{"formula": "Cr3Si-type Mo3Si", "xc": "r2SCAN meta-GGA", "mean on site force constant (Mo) [N/m]": 257, "mean on site force constant (Si) [N/m]": 161}
{"formula": "Cu2HgSnTe2Se2", "sg": "#5", "xc": "r²SCAN+rVV10", "mean on site force constant (Cu) [N/m]": 64, "mean on site force constant (Hg) [N/m]": 64, "mean on site force constant (Sn) [N/m]": 153, "mean on site force constant (Te) [N/m]": 120, "mean on site force constant (Se) [N/m]": 119}